PbOs4B4 (P4_2/n, tetragonal) was studied in DFT (PBE), where its density equals 14.36 g/cc, its crystal binding energy relative to isolated atoms equals 6.77 eV per atom and its DOS at EF equals 0.49 per eV per atom.

BiBO3 (R-3c) was studied in HSE06 hybrid DFT, where its calculated bandgap equals 3.71 eV.

Within r2SCAN meta-GGA, MgPbLi2O4 (I-4m2, tetragonal) is found to have a net magnetic moment μ of 0.00 μB/atom.

Ni2KF7 (Imma, orthorhombic) was studied in r2SCAN+U, where its density equals 3.60 g/cc and its energy above the convex hull of competing phases equals 36 meV atom⁻¹.

cubic CdO2 (Pa-3) was studied in r2SCAN+rVV10, where its density equals 6.47 g/cc, its energy above the convex hull of competing phases equals 176 meV atom⁻¹ and its crystal binding energy relative to isolated atoms equals 3.06 eV per atom.

Within HSE06 hybrid DFT, Li2BO2 (C2/m, monoclinic) is found to have a formation energy per atom of -2.11 eV per atom.

CrBe2ZnN4 (Pc, monoclinic) was studied in r2SCAN meta-GGA, where its net magnetic moment μ equals 0.00 μB/atom.

Al3Mg8Ag3S14 (P2_1, monoclinic) (compare: mixture) was studied in DFT (PBEsol), where its GGA-PBEsol atomic volume equals 22.01 Å³/atom and its formation energy calculated with the PBEsol functional equals -1.127 eV per atom.

Within r2SCAN meta-GGA, LuCs3Cl6 (P2_1/c, monoclinic) is found to have a density of 3.45 g/cc, an energy above the convex hull of competing phases of 24 meV atom⁻¹ and a crystal binding energy relative to isolated atoms of 3.87 eV per atom.

Cr3Li3SiO8 (P2/m, monoclinic) was studied in r2SCAN+U, where its density equals 4.08 g/cc and its energy above the convex hull of competing phases equals 52 meV atom⁻¹.

Within r2SCAN meta-GGA, SnTlRbSe4 (I222, orthorhombic) is found to have a formation energy per atom of -0.66 eV per atom.

Bi3Ca2SrCs3 (Pmmn, orthorhombic) was studied in DFT (PBE), where its net magnetic moment μ equals 0.00 μB/atom.

AlTbS3 (R3m, rhombohedral) was studied in r2SCAN+rVV10, where its mean atomic volume equals 23.2 Å³/atom.

Within r2SCAN meta-GGA, Gd4Mg2Ni2Ag (Cmmm) is found to have a mean atomic volume of 24.4 Å³/atom.

Within HSE06 hybrid DFT, Bi2CdSrK2 (Pmc2_1, orthorhombic) is found to have a calculated bandgap of 0.22 eV.

SnTl2Te2 (Cm, monoclinic) (pair: Sn Tl) was studied in a learned potential, where its ML-potential energy change for the most favourable interchange of two atoms (ML-relaxed cells, not DFT-relaxed) equals 0.01 eV and its E(lowest other ordering) − E(crystal) from an ML potential (ML-relaxed cells without DFT relaxation, smallest cells only unless clearly negative in another) equals -2 meV atom⁻¹.

Mn2O(AsO4) (C2/c) was studied in r2SCAN+U (remark: the magnetic order is undecided), where its maximum magnetic moment on an individual atom equals 4.21 μB, its saturation magnetisation μ_0M_s equals 0.12 T and its energy of the lowest non-ferromagnetic order relative to the ferromagnetic state equals -17 meV per magnetic atom.

Within r2SCAN+rVV10, K4Cs2SbP (R-3m, rhombohedral) is found to have a formation energy per atom of -0.47 eV per atom.

CsCl-type PdMg was studied in the RPA on formation and cohesion (on PBEsol's orbitals), where its ACFDT-RPA formation energy equals -0.74 eV per atom and its E_coh (RPA) equals 3.20 eV per atom.

Within r2SCAN+rVV10, MgTlLi2Br6 (P-1, triclinic) is found to have a density of 4.50 g/cc, an energy above the convex hull of competing phases of 73 meV atom⁻¹ and a crystal binding energy relative to isolated atoms of 2.98 eV per atom.

PdRb2CsF5 (P4/mbm, tetragonal) was studied in r2SCAN+rVV10, where its formation energy per atom equals -2.54 eV per atom.

MgMnSn (P4/nmm) was studied in r2SCAN meta-GGA, where its formation energy per atom equals -0.17 eV per atom.

Within r2SCAN+U, FeMnMgO4 (Imma, orthorhombic) is found to have a mean atomic volume of 10.8 Å³/atom.

Within DFT (PBE), Be3Mn (Cmmm, orthorhombic) is found to have a formation energy per atom of 0.06 eV per atom.

Within DFT (PBE), Zr3K2H14 (R-3m, rhombohedral) is found to have a net magnetic moment μ of 0.00 μB/atom.

double perovskite ReBa2NaO6 was studied in r2SCAN meta-GGA, where its calculated bandgap equals 2.36 eV.

Mg2Ni20B7 (Fm-3m) was studied in r2SCAN meta-GGA, where its calculated bandgap equals 0.00 eV.

AlIrTh (Pnma, orthorhombic) was studied in DFT (PBE), where its mean atomic volume equals 20.8 Å³/atom.

Within DFT (PBE), LaAgO2 (P6_3/mmc, hexagonal) is found to have a net magnetic moment μ of 0.00 μB/atom.

InLiP2Se6 (P-31c, trigonal) (gap: G0W0, wavelength: 475, thickness: 500) was studied in r2SCAN+rVV10 with independent particles and G0W0's gap, where absorption reaches 1 per μm (remark: by direct transitions alone, 0.65 eV above the indirect gap), where its photon energy at which the absorption coefficient reaches 1 μm⁻¹ equals 2.88 eV.

MoNaF6 (C2/m, monoclinic) was studied in r2SCAN+U, where its formation energy per atom equals -2.80 eV per atom.

Within r2SCAN+rVV10, SnSrCs2Te4 (I-42m, tetragonal) is found to have a net magnetic moment μ of 0.00 μB/atom.